When the reaction Hf(NMe2)4 → Hf(NMe2)3* + NMe2* (Hf(NMe2)4 = tetrakis(dimethylamido)hafnium) at a full inhibitor layer of 1,3-diisopropylimidazol-2-ylidene (bound by IiPr → IiPr*; 1.3 per nm²) on bare Cu(111) (1.48 nm² cell, gas at 10 Pa) is calculated with transition-state theory on r2SCAN+rVV10 (remark: not checked against measurements; an unconfirmed saddle; the inhibitors move aside, over an unknown barrier; with estimated vibrations), the log10 of the prefactor of the reaction from the adsorbed state in s⁻¹ (250 °C) is 9.9 and the log10 of the rate constant of the reaction from the adsorbed state in s⁻¹ (250 °C) is -13.7.
When the reaction Mo(NMe2)4 → Mo(NMe2)3* + NMe2* (Mo(NMe2)4 = tetrakis(dimethylamido)molybdenum) at a full inhibitor layer of aniline (bound by aniline → C6H6N* + ½ H2; 2.7 per nm²) on clean tungsten (110) surface (1.48 nm² cell, gas at 10 Pa) is calculated with transition-state theory on r2SCAN+rVV10 (remark: not checked against measurements; from a constrained structure, not a true saddle; its electronic state is in doubt; with estimated vibrations), the log10 of the prefactor of the reaction from the adsorbed state in s⁻¹ (250 °C) is 8.6 and the log10 of the rate constant of the reaction from the adsorbed state in s⁻¹ (250 °C) is -30.1.
When the reaction O-H* + Hf(NMe2)4 → O-Hf(NMe2)3* + HNMe2 (Hf(NMe2)4 = tetrakis(dimethylamido)hafnium) at a full inhibitor layer of benzotriazole (bound by benzotriazole + OH* → C6H4N3* + H2O; 4.2 per nm²), less one molecule per cell, on a-HfO$_{2}$ with a surface OH coverage of 6.7 per nm² (1.19 nm² cell, gas at 10 Pa) is calculated with transition-state theory on r2SCAN+rVV10 (remark: not checked against measurements; a lower path may exist; a surface atom is drawn up, over an unknown barrier; an unconfirmed saddle; one patch of a glass that a learned potential made; with estimated vibrations), the log10 of the prefactor of the reaction from the adsorbed state in s⁻¹ (250 °C) is 9.9 and the log10 of the rate constant of the reaction from the adsorbed state in s⁻¹ (250 °C) is -12.7.
We ran transition-state theory on r2SCAN+rVV10 on the reaction [C6H6N]* + Ru(cymene)(chd) → [C6H6N]Ru(cymene)* + chd (Ru(cymene)(chd) = (1,3-cyclohexadiene)(p-cymene)ruthenium) at a full inhibitor layer of aniline (bound by aniline → C6H6N* + ½ H2; 4.5 per nm²) on clean (100)-oriented TiN surface (1.78 nm² cell, gas at 10 Pa) (remark: not checked against measurements; from a constrained structure, not a true saddle; with estimated vibrations) and found that its log10 of the prefactor of the reaction from the adsorbed state in s⁻¹ (250 °C) is 12.6 and its log10 of the rate constant of the reaction from the adsorbed state in s⁻¹ (250 °C) is -48.4.